Calculated properties

B<sub>4</sub>AsN<sub>3</sub> (P-43m, #215)
functional: vdW-DF3-opt2
ΔH<sub>mix</sub> relative to BN (F-43m) and BAs (F-43m): 672.7 meV/atom

B<sub>2</sub>AsN (P-4m2, #115)
functional: PBEsol
ΔH<sub>mix</sub> relative to BN (F-43m) and BAs (F-43m): 714.3 meV/atom